First-principles data

Task: estimate the RPBE ΔSCF on r²SCAN+rVV10 geometries result for a surface Ni atom (bonded to 6 Al and 4 Ni, and to O of the adsorbate; 0.2 Å below the adsorbate-free surface's top heavy atom; one of 2 alike) beside reacted H2O2 (split into 2 × OH (on Al and Ni)) on clean NiAl(110) (at a coverage of 1.08/nm²) (remark: its lab check passed, but had no case like this; other products may be lower).
Answer: binding energy Eb of the nickel 2p3/2 level with respect to the Fermi energy after calibration to one experimental line 852.34 eV and ΔBE(Ni 2p3/2) vs. the substrate peak -0.53 eV